First-principles data

1. m-HfO₂, complex of Nb substituting for Hf and N in an interstitial position (Nb_Hf–Nᵢ), charge -1, spin 1/2, about C1 symmetry, nucleus: Nb with 7 O at 2.00 to 2.33 Å and 1 N at 2.10 Å, part of the defect and with the most spin: HSE06 (remark: transition-metal guests' couplings missed their lab check; this charge is never the stable one; the orbital term is left out, and may be large) anisotropic hyperfine constant b of ⁹³Nb (A∥ = a + 2b) -91.1 MHz